According to MACE-MPA-0+D3(BJ) (machine-learned potential), Sr4ZnHg3O8 (space group R-3m) has an elastic constant C44 of 4.02 GPa, a highest zone-centre vibration of the computed cell of 704.7 cm⁻¹, an energy of mixing from SrZnO2 and SrHgO2 in the R-3m structure of -0.415 meV/atom and a Poisson's ratio (Hill average) of 0.389. At the r2SCAN+SOC level, a substitutional arsenic impurity at the germanium site (next to 3 Hf and 6 Ru) in HfRuGe (space group Cc) (1 in 12) shows a density of states within about 0.4 eV of the Fermi level of 0.326 states/eV per atom. At the AM05 level, a substitutional ruthenium impurity at the niobium site in ilmenite-type LiNbO3 (1 in 8) shows a net spin moment of the cell of 3 μB and a largest spin moment on one atom of 1.834 μB. According to DFT-r2SCAN, blue gold (AuIn2) has a lattice constant a of 6.565 Å. In the lab, it shows a = 6.515 Å (fluorite type). According to DFT-PBEsol, the (0 0 1) face of Ag4Cu3 (space group I4/mmm) (12.6 Å film) has a density of states within about 0.2 eV of the Fermi level of 0.278 states/eV per atom. At the DFT-HSE06 level, InGaAl2O6 (space group C2/c) shows a lattice constant a of 8.805 Å, a lattice constant b of 10.15 Å, a lattice constant c of 5.743 Å, a density of 4.787 g/cm³, a mean distance to the nearest neighbour of 1.845 Å and a β of the conventional cell of 115.3 °. At the DFT (LDA) level, the (1 0 0) face of BaRuP (space group P4/nmm) (8.1 Å film) shows a work function of 3.23 eV. According to PET-MAD-S 1.6 (machine-learned potential), a substitutional gallium impurity at the gold site (5-fold site) in Sr2Au3Zn4Al (space group C222) (1 in 9) (remark: doubtful: the cells may differ in a second way, such as a distortion that only some of them made, so their differences needn't come from the stated change) has a substitution energy of 0.49 eV. At the DFT-PBEsol level, the (1 1 0) face of Co5Ga4Al (space group P4/mmm) (4.0 Å film) shows a work function of 4.79 eV. According to DFT-HSE06, a neutral Ag vacancy (site 1 of 3) in SrAg6Zn6 (space group C2/m) (26-atom cell) has a density of states within about 0.4 eV of the Fermi level of 0.305 states/eV per atom. At the r2SCAN+D3(BJ) level, InAlCl6 (space group C2) shows a volume of 24.5 Å³/atom. At the vdW-DF3-opt1 level, the (1 0 0) face of Ni8SnAs2 (space group P-1) (8.2 Å film) shows a work function of 4.89 eV. At the LDA (VWN) level, the (1 1 0) face of VPt (space group P4/mmm) (5.7 Å film) shows a density of states within about 0.2 eV of the Fermi level of 1.134 states/eV per atom. According to PET-OMAD-S (machine-learned potential), RbLiBr2 (space group Immm) has a bulk modulus of 17 GPa. At the HISS+SOC level, Si2GeSn (space group P2/m) shows a calculated smallest direct gap of 0.534 eV. At the r2SCAN+rVV10+SOC level, P substituting for Sn (site 5 of 5) in Sn5Ge3Si4 (space group Pm) (1 in 10) shows a density of states within about 0.4 eV of the Fermi level of 0.171 states/eV per atom.